Simulation summary

gamma-brass Zn11Ni2 / r²SCAN / permittivity at 633 nm (ε1): -8.4 / permittivity at 633 nm (ε2): 43
Zr2SrN3 (space group Immm, no. 71) / r²SCAN / permittivity at 633 nm (ε1): 3.7 / permittivity at 633 nm (ε2): 3.6